crystal  space group  case  theory  remark  result  lab value
InAl2As3  P3m1  keeping the InAl2Sb3 lattice  PBEsol  -  C44 24.13 GPa; ν_VRH 0.019; polycrystalline longitudinal sound velocity 3.842 km s⁻¹; polycrystalline transverse sound velocity 2.690 km s⁻¹; θD^el 276.8 K  -
1T-HfS2  P-3m1  -  PBE+D3(BJ)  -  C33 44.17 GPa; C44 12.20 GPa  -
CdRh2O4  Fd-3m  keeping the ZnRh2O4 lattice  r2SCAN  -  average high-frequency dielectric constant 7.230; long-wavelength index of refraction (isotropic average) 2.689; double refraction (ne − no) 0.000  -
SnGeS2  P4/mmm  -  PBEsol  -  bulk modulus K 65 GPa  -
LiSrHfBiO6  F-43m  -  r2SCAN  -  theoretical direct band gap 2.370 eV  -
BiSbSe4  P-6m2  -  PBE+D3(BJ)  -  density ρ 6.934 g/cm³; nearest-neighbor distance averaged over all atoms 2.895 Å; cell length a 3.913 Å; lattice constant c 11.68 Å; average distance from the Sb site to its 6 nearest neighbors 2.869 Å  -
ordered Ta0.5Nb0.5Co3  P4/mmm  -  SevenNet-l3i5 (machine-learned potential)  -  average volume per atom 12.1 Å³/atom  -
BaTiSi3O9  P-6c2  +1% biaxial strain in the (10-10) plane  r2SCAN  -  energy difference ΔE with respect to the unstrained lattice 1.741 meV/atom; direction-averaged in-plane stress σip (positive for tension) 2.310 GPa  -
MgGa2GeN4  I-4  -  PBEsol  -  cell length a 4.504 Å; lattice constant c 9.098 Å; density ρ 5.261 g/cm³; nearest-neighbor distance averaged over all atoms 1.919 Å; smallest first-neighbour distance of magnesium 2.044 Å; distance from magnesium to the furthest atom in its first coordination sphere 2.044 Å  -
ordered W0.5Mo0.5S2  -  nanosheet, biaxial in-plane strain ε = +1%  Stillinger-Weber (force field)  -  energy difference ΔE with respect to the unstrained lattice 2.523 meV/atom; average in-plane stress σ2D (+ tensile, − compressive) 1.389 N/m  -
La2CH2  I-4m2  -  LAK  -  ΔHf -0.30 eV atom⁻¹  -
ordered Sn0.5Si0.5O2  P2  +1.5% strain along [010], no Poisson relaxation  PBEsol  -  energy difference ΔE with respect to the unstrained lattice 0.054 meV/atom; uniaxial stress (tension positive) 0.470 GPa  -
Mg2AgPt  Fm-3m  at p = 8 GPa  PBEsol  -  density of states N(E) averaged over approximately EF ± 0.2 eV 0.300 states/eV per atom  -
WSiC2  P63mc  -1% isotropic strain within the (11-20) plane  PET-OMat-S (machine-learned potential)  -  average volume per atom 11.6 Å³/atom  -
wurtzite AlN  -  keeping the GaN lattice  PET-MAD-S 1.6+D3(BJ) (machine-learned potential)  -  shear modulus (VRH average) 121.3 GPa; Young's modulus E in the Hill approximation 283.7 GPa; C11 324.6 GPa; C12 70.84 GPa; C13 46.81 GPa; C33 311.1 GPa  unstrained AlN (P63mc): shear modulus 137 GPa (ceramic, 298 K), Young's modulus 330 GPa (substrate ceramic), C12 149 GPa, C13 100 GPa; unstrained AlN (wurtzite, P63mc): C11 410 GPa (300 K), C33 395 GPa
GeHfO4  F-43m  -  PBE+U  -  effective mass of electrons 0.74 m_0  -
NaLiV2O6  C2/c  -  PBEsol  -  smallest first-neighbour distance of vanadium 1.650 Å; distance from vanadium to the furthest atom in its first coordination sphere 1.790 Å  -
ordered Si0.5Ge0.5  Cm  -  r2SCAN  doubtful: it includes the strain energy of another functional's geometry  ΔHf 0.02 eV atom⁻¹  -
Ni3Cu3Sn2  Pmm2  +1% biaxial strain in the (001) plane  PBE  -  density of states N(E) averaged over approximately EF ± 0.2 eV 0.549 states/eV per atom; energy difference ΔE with respect to the unstrained lattice 1.277 meV/atom  -
pyrargyrite (Ag3SbS3)  -  +1.2% isotropic strain within the (0001) plane  HSE06@PBE  -  theoretical band-gap energy 1.07 eV  unstrained Ag3SbS3 (pyrargyrite, R3c): optical gap 1.93 eV (single crystal, 300 K, synthetic crystal, absorption edge)
KSrAu2Al2  Cm  -  PBE  -  density ρ 6.315 g/cm³; nearest-neighbor distance averaged over all atoms 2.826 Å; cell length a 10.95 Å; unit-cell parameter b 4.943 Å; lattice constant c 7.709 Å; cell angle beta (conventional cell) 133.6 deg  -
TaMoSe4  -  sheet  PBEsol  -  vacuum work function 5.46 eV  -
ordered Ga0.25Al0.75As  P2/m  -1% isotropic strain within the (100) plane  SevenNet-l3i5 (machine-learned potential)  -  energy difference ΔE with respect to the unstrained lattice 0.895 meV/atom; direction-averaged in-plane stress σip (positive for tension) -0.757 GPa  -
fluorite-type CoSi2  Fm-3m  +3% uniaxial strain along [111]  LDA (VWN)  -  density of states N(E) averaged over approximately EF ± 0.2 eV 0.366 states/eV per atom; average band velocity magnitude at EF 7.057 10⁵ m/s  -